Computed values

Crystal & Symmetry & System & Theory & Lattice strain perpendicular to the (0001) planes [%] \\
\hline
GaBP2 & P3m1 & -1.5% biaxial strain in the (0001) plane & HSE06 hybrid DFT & 0.399 \\
NaInSnF$_6$ & P312 & under biaxial strain of +1% in the (0001) plane & HSE06 hybrid DFT & -1.217 \\
AlSnTe$_3$ & P-31m & under biaxial strain of -2% in the (0001) plane & r2SCAN+rVV10 & 1.084 \\
BaCdOSe & P6$_3$mc & under biaxial strain of -0.75% in the (0001) plane & r2SCAN meta-GGA & 0.839 \\
TlInCl$_3$ & R3 & under biaxial strain of +0.75% in the (0001) plane & DFT (PBEsol) & -1.537 \\
In3Al2P2Sb3 & R3m & +3% biaxial strain in the (0001) plane & r2SCAN meta-GGA & -1.551 \\
skippenite (Bi$_2$Se$_2$Te) & R-3m & under biaxial strain of -1.5% in the (0001) plane & r2SCAN+D3(BJ) & 1.688 \\
Y$_2$CrN & R-3m & under biaxial strain of +1.5% in the (0001) plane & r2SCAN meta-GGA & -0.699 \\
InTe & R-3m & under biaxial strain of -0.8% in the (0001) plane & r2SCAN+D3(BJ) & 0.546 \\
CuPt-type InAlP$_2$ & - & under biaxial strain of -3% in the (0001) plane & r2SCAN meta-GGA & 1.683 \\
In$_6$NP$_2$As$_3$ & P3m1 & under biaxial strain of -1% in the (0001) plane & r2SCAN meta-GGA & 0.596 \\
Mg$_4$ZnO$_5$ & R-3m & under biaxial strain of +1.6% in the (0001) plane & r2SCAN meta-GGA & -0.698 \\
MgYScHfO$_6$ & R3 & under biaxial strain of -2.4% in the (0001) plane & r2SCAN meta-GGA & 1.980 \\
SnPbGe$_2$Te$_6$ & P312 & under biaxial strain of -1% in the (0001) plane & r2SCAN+rVV10 & 0.359 \\
In$_3$Al$_2$P$_2$As$_3$ & R3m & under biaxial strain of +1% in the (0001) plane & HSE06 hybrid DFT & -0.531 \\
In5Ga2P5As2 & R3m & +1.5% biaxial strain in the (0001) plane & HSE06 hybrid DFT & -0.773 \\
SnPt2Se6 & P-3m1 & +1.5% biaxial strain in the (0001) plane & r2SCAN+D3(BJ) & -2.526 \\
In2Al3As3P2 & R3m & +1% biaxial strain in the (0001) plane & r2SCAN meta-GGA & -0.515 \\
In$_2$Al$_5$As$_6$Sb & R3m & under biaxial strain of -0.75% in the (0001) plane & r2SCAN meta-GGA & 0.375 \\
CuInAl$_3$GaO$_8$ & R3m & under biaxial strain of -0.5% in the (0001) plane & HSE06 hybrid DFT & 0.358 \\
MgZnO$_2$ & R3m & under biaxial strain of -1% in the (0001) plane & DFT (PBEsol) & 0.752 \\
MgHgS$_2$ & R-3m & under biaxial strain of +0.5% in the (0001) plane & r2SCAN meta-GGA & -0.150 \\
Ba2LaNbO6 & R-3 & -1.6% biaxial strain in the (0001) plane & r2SCAN meta-GGA & 1.880 \\
BaCa$_2$SeO$_6$ & R-3 & under biaxial strain of -2% in the (0001) plane & r2SCAN meta-GGA & 1.297 \\
InGaBP3 & P3m1 & +0.5% biaxial strain in the (0001) plane & HSE06 hybrid DFT & -0.217 \\
MgZnSe$_2$ & R-3m & under biaxial strain of -2% in the (0001) plane & DFT (PBEsol) & 1.310 \\
V$_5$Mo & P-3m1 & under biaxial strain of +1.2% in the (0001) plane & r2SCAN meta-GGA & -1.998 \\
MgZnS2 & R3m & -1.5% biaxial strain in the (0001) plane & r2SCAN meta-GGA & 1.020 \\
SrZrN$_2$ & R-3m & under biaxial strain of +3.6% in the (0001) plane & HSE06 hybrid DFT & -1.434 \\
Li$_2$TaBiO$_6$ & R3 & under biaxial strain of +1.5% in the (0001) plane & r2SCAN meta-GGA & -0.977 \\
ZnMoN$_2$ & P6$_3$/mmc & under biaxial strain of -0.5% in the (0001) plane & r2SCAN meta-GGA & 0.262 \\
Ti$_2$Pd$_2$GeSi & R3m & under biaxial strain of +1.2% in the (0001) plane & r2SCAN meta-GGA & -0.861 \\